{"compound": "ZnSiN2", "space_group": "P3m1", "system": "-2% biaxial strain in the (0001) plane", "method": "PBEsol+U", "effective mass of electrons [mₑ]": 0.28}
{"compound": "InB₂P₂As", "space_group": "P3m1", "method": "DFT-PBEsol", "atomic volume [Å3/atom]": 16.1}
{"compound": "ordered Hf₀.₅Zr₀.₅C", "space_group": "I4₁/amd", "method": "DFT-r2SCAN", "enthalpy of formation [eV per atom]": -1.10}
{"compound": "HfTaCu2", "space_group": "P-6m2", "method": "vdW-DF-cx", "average DOS within approximately ±0.2 eV of the Fermi level [states/eV per atom]": 0.823, "average electron speed at the Fermi level [10⁵ m/s]": 2.880}